Crystal, Case, Theory, Remark, Result
β-Si3N4(0001) with 6.0 NH2/nm² and 6.0 NH/nm², "band of the umbrella of CH3 bonded to C (one mode per cell) at the reacting site after the step N-H* + Ru(EtCp)(dmpd) → N-Ru(EtCp)* + Hdmpd (dmpd = 2,4-dimethylpentadienyl), 1.5 nm² cell", DFT-PBEsol, not checked against measurements; the product may have lower forms, "infrared intensity (per cell, field normal to the surface) 1.1 km/mol"
α-cristobalite SiO2(101) surface with 4.9 single silanol groups per nm², "band of the O-H stretch of OH bonded to Ge (one mode per cell) at the reacting site before the step Ge-O-H* + Hf(NMe2)4 → Ge-O-Hf(NMe2)3* + HNMe2 (earlier: GeCl4 binds at O-H and loses Cl as HCl, then H2O replaces the grafted group's Cl with OH, releasing HCl (three times)), 1.6 nm² cell", rev-vdW-DF2, not checked against measurements, "infrared intensity (per cell, field normal to the surface) 60 km/mol"
p(2×2) buckled-dimer reconstruction of clean Si(100), "band of the antisymmetric N-C stretch of CH3 bonded to N (one mode per cell) at the reacting site after the step SiMe3(NMe2) → SiMe3* + NMe2*, 1.2 nm² cell", DFT-PBEsol, "not checked against measurements; the product may have lower forms; rough, from few k-points", "infrared intensity (per cell, summed over both in-plane directions) 190 km/mol"
amorphous InGaZnO4 slab bearing 6.9 OH per square nanometer of surface, "band of the bend of OH bonded to In and Zn (mixed with the Ga-O stretch of O bonded to Ga and Si; the lower in wavenumber of 2 such; one mode per cell) at the reacting site after the step O-H* + O-SiH2(NHtBu)* → (O)2SiH2* + tBuNH2 (earlier: SiH2(NHtBu)2 binds at O-H and loses NHtBu as tBuNH2), 1.2 nm² cell", r2SCAN+rVV10, "not checked against measurements; one small patch, and a learned potential made the glass; the product may have lower forms; less sure, as it couples to atoms that were held", "infrared intensity (per cell, field normal to the surface) 18 km/mol"
hydroxylated m-HfO2(001) (7.6 μ-OH per nm²), "band of the bend of OH bonded to two Hf (mixed with the antisymmetric Hf-O stretch of OH bonded to two Hf; symmetric Hf-O stretch of OH bonded to two Hf; the 4th highest in wavenumber of 5 such; one mode per cell) at the reacting site before the step O-H* + HfCl4 → O-HfCl3* + HCl, 1.1 nm² cell", r2SCAN+rVV10, "not checked against measurements; less sure, as it couples to atoms that were held", "infrared intensity (per cell, field normal to the surface) 0.8 km/mol"